Calculated properties

Within harmonic transition-state theory on rev-vdW-DF2, the reaction Si3H8* → SiH3SiH2SiH2* + H* on Si-terminated tetragonal WSi2(112) precovered with 4.8 CH3 per nm² (1.24 nm² cell) (remark: this method missed its lab check on clean surfaces' barriers) is found to have a log10 kf(200 °C) in s⁻¹ of 3.1, a log10 kf(300 °C) in s⁻¹ of 4.6, a log10 kf(400 °C) in s⁻¹ of 5.6, a log10 of the reverse rate coefficient in s⁻¹ per surface site at 300 °C, for unit coverages of the reacting species of 5.8 and a base-10 logarithm of the reaction probability per incident gas molecule at 300 °C, if not blocked by the layer of -9.5.
the reaction WHCp2* → WH(Cp)* + (Cp)* on W(110) was studied in harmonic transition-state theory on rev-vdW-DF2 (remark: this method missed its lab check on barriers; an adsorbate's ring lies on the surface, and has nearly left its metal), where its log10 kf(200 °C) in s⁻¹ equals 10.3, its log10 kf(300 °C) in s⁻¹ equals 10.7 and its log10 kf(400 °C) in s⁻¹ equals 11.0.
SiH2Cl2(a) → SiHCl2(a) + H(a) on Si-terminated NiSi2(111) predosed to a coverage of 15.6 Ni atoms/nm² (slab area 1.15 × 10⁻¹⁴ cm² per cell) was studied in harmonic transition-state theory on rev-vdW-DF2 (remark: this method missed its lab check on clean surfaces' barriers; an adsorbed state may be short-lived; it may split as it lands), where its log10 kf(200 °C) in s⁻¹ equals 12.0, its log10 kf(300 °C) in s⁻¹ equals 12.3 and its log10 kf(400 °C) in s⁻¹ equals 12.5.
Si2Cl6(ads) → SiCl2SiCl3(ads) + Cl(ads) on Mo3Si(110) (Si termination, Si precoverage 8.9 nm⁻²) (slab area 1.35 × 10⁻¹⁴ cm² per cell) was studied in harmonic transition-state theory on r²SCAN+rVV10//rev-vdW-DF2 (remark: the same calculation in rev-vdW-DF2 missed its lab check on clean surfaces' barriers; the saddle is mainly another motion than the bond's breaking; may be too fast, as any rise to the separated fragments isn't counted), where its log10 kf(200 °C) in s⁻¹ equals 5.9, its log10 kf(300 °C) in s⁻¹ equals 7.0, its log10 kf(400 °C) in s⁻¹ equals 7.8 and its log10 of the reaction probability per incident gas molecule at 300 °C equals -5.1.
Within harmonic transition-state theory on r²SCAN+rVV10//rev-vdW-DF2, the reaction C2H4* → 2 CH2* on Ir(100) (remark: the same calculation in rev-vdW-DF2 missed its lab check on barriers) is found to have a log10 kf(200 °C) in s⁻¹ of 2.0, a log10 kf(300 °C) in s⁻¹ of 3.9, a log10 kf(400 °C) in s⁻¹ of 5.3, a log10 of the reverse rate coefficient in s⁻¹ per surface site at 300 °C, for unit coverages of the reacting species of 2.6 and a log10 of the reaction probability per incident gas molecule at 300 °C of 0.0.
the reaction Ni(CH2CHCH2)(Cp)* → Ni(Cp)* + CH2CHCH2* on Ni/Si-terminated NiSi(111) precovered with 1.9 (Cp) per nm² (slab area 1.54 × 10⁻¹⁴ cm² per cell) was studied in harmonic transition-state theory on RPBE//rev-vdW-DF2 (remark: DFT didn't follow the whole path; may be too fast, as any rise to the separated fragments isn't counted), where its log10 kf(200 °C) in s⁻¹ equals 12.1, its log10 kf(300 °C) in s⁻¹ equals 12.3, its log10 kf(400 °C) in s⁻¹ equals 12.5 and its base-10 logarithm of the reaction probability per incident gas molecule at 300 °C, if not blocked by the layer equals -5.1.
ligand dissociation over Al-terminated NiAl(100) (*Ni(CH3N(CH3)CH2C(CH3)O) → *Ni + *CH3N(CH3)CH2C(CH3)O) was studied in harmonic transition-state theory on RPBE//rev-vdW-DF2 (remark: an earlier saddle may be higher), where its log10 kf(200 °C) in s⁻¹ equals 5.6, its log10 kf(300 °C) in s⁻¹ equals 6.7, its log10 kf(400 °C) in s⁻¹ equals 7.5 and its log10 of the reverse rate coefficient in s⁻¹ per surface site at 300 °C, for unit coverages of the reacting species equals 4.4.
Within harmonic transition-state theory on rev-vdW-DF2, the reaction Ti(N(CH3)2)3(Cp)* → Ti(N(CH3)2)2(Cp)* + N(CH3)2* on N/Ti-terminated TiN(100) (remark: this method missed its lab check on barriers) is found to have a log10 kf(200 °C) in s⁻¹ of 0.5, a log10 kf(300 °C) in s⁻¹ of 2.7 and a log10 kf(400 °C) in s⁻¹ of 4.2.
Within harmonic transition-state theory on optB88-vdW//rev-vdW-DF2, the reaction Rh(EtCp)(chd)* + H* → Rh(chd)* + EtCpH* on Rh(211) (EtCpH: 1-ethylcyclopentadiene, chd: 1,3-cyclohexadiene) (remark: the same calculation in rev-vdW-DF2 missed its lab check on barriers; an adsorbate's ring lies on the surface, and has nearly left its metal; the path may rise further; only an estimate, as no saddle converged) is found to have a base-10 logarithm of the per-site forward rate constant in s⁻¹ at 200 °C and unit coverages of -16.4, a base-10 logarithm of the per-site forward rate constant in s⁻¹ at 300 °C and unit coverages of -11.1 and a base-10 logarithm of the per-site forward rate constant in s⁻¹ at 400 °C and unit coverages of -7.4.
Within harmonic transition-state theory on r²SCAN+rVV10//rev-vdW-DF2, the reaction Hf(MeCp)(CH3)* → Hf(MeCp)* + CH3* on Hf/N-terminated HfN(100) (remark: the same calculation in rev-vdW-DF2 missed its lab check on barriers) is found to have a log10 kf(200 °C) in s⁻¹ of -0.1, a log10 kf(300 °C) in s⁻¹ of 2.1, a log10 kf(400 °C) in s⁻¹ of 3.7 and a log10 of the reverse rate coefficient in s⁻¹ per surface site at 300 °C, for unit coverages of the reacting species of 7.2.
the elementary step *HCN → *CH + *N over Sc/Si-terminated ScSi(010) (lattice parameters ordered c < a < b) was studied in harmonic transition-state theory on optB88-vdW//rev-vdW-DF2 (remark: the same calculation in rev-vdW-DF2 missed its lab check on barriers), where its log10 kf(200 °C) in s⁻¹ equals 3.5, its log10 kf(300 °C) in s⁻¹ equals 5.1, its log10 kf(400 °C) in s⁻¹ equals 6.3 and its log10 of the reaction probability per incident gas molecule at 300 °C equals 0.0.
Si3H8* dissociating to SiH3SiH2* + SiH3* on Si/Ti-terminated C54 TiSi2(131) in the a < b < c axis convention was studied in harmonic transition-state theory on r²SCAN+rVV10//rev-vdW-DF2 (remark: the same calculation in rev-vdW-DF2 missed its lab check on barriers; it probably has a faster way to split; only an estimate, as no saddle converged), where its log10 kf(200 °C) in s⁻¹ equals 10.3, its log10 kf(300 °C) in s⁻¹ equals 10.8, its log10 kf(400 °C) in s⁻¹ equals 11.1 and its log10 of the reaction probability per incident gas molecule at 300 °C equals 0.0.